DFT results

An Ir interstitial (Ir_i) in sapphire (Al2O3) (charge 0, spin 1/2, about C1 symmetry, nucleus: O with 4 Al at 1.90 to 2.00 Å and 1 Ir at 2.48 Å, 2.48 Å from the atom with the most spin) was studied in HSE06 (remark: this charge is never the stable one), where its ¹⁷O A_iso equals -50.5 MHz, its anisotropic part b of the ¹⁷O hyperfine interaction (A∥ = a_iso + 2b) equals -8.37 MHz, its site spin magnetisation (Voronoi-cell integration) equals 0.058 electrons, its N_s↑ − N_s↓ in the atom's PAW sphere equals 0.006 electrons and its site-projected net spin of p character (PAW sphere) equals 0.038 electrons.